Calculated properties

When the ligand transfer F* + Al(CH3)3 → CH3* + AlF(CH3)2, which hands CH3 to a top Al atom (originally bonded to 5 F) on α-AlF3 (11-20) surface (simulation cell with a 1.39 nm² cross-section parallel to the surface) is calculated with ωB97M-V//r2SCAN+rVV10 (remark: not checked against measurements), the energy of the lowest-energy bound state located relative to the separated reactants is -2.74 eV and the reaction energy from the most strongly bound state found to the separated products is 2.39 eV.